Crystal  System  Theory  Shortest bond from adsorbate Zr to surface Co [Å]  Shortest bond from adsorbate N to surface Si [Å]  Largest change in Zr-N bond length on adsorption [Å]  Largest change in C-N bond length on adsorption [Å]  Largest change in C-H bond length on adsorption [Å]
Zr(NEtMe)4 adsorbed on bare CoSi2(111), ending in a Si-Co-Si trilayer  molecular adsorption, coverage 0.91 nm⁻²  r²SCAN+rVV10  3.23  1.87  0.264  0.048  -0.016